Calculated properties

| formula | symmetry | case | theory | result |
|---|---|---|---|---|
| carborundum | Cmmm | biaxially strained by +1.6% in the (001) plane, cell otherwise fixed | r2SCAN+D3(BJ) | mean distance to the closest neighbouring atom 1.629 angstrom; shortest bond length from C to its first coordination sphere 1.375 angstrom; maximum first-shell C–neighbour separation r_max 1.375 angstrom |
| SrFeCoSi2 | I-4m2 | biaxially strained by +2.25% in the (001) plane, cell otherwise fixed | r2SCAN meta-GGA | mean distance to the closest neighbouring atom 2.473 angstrom; shortest bond length from Co to its first coordination sphere 2.262 angstrom; maximum first-shell Co–neighbour separation r_max 2.262 angstrom |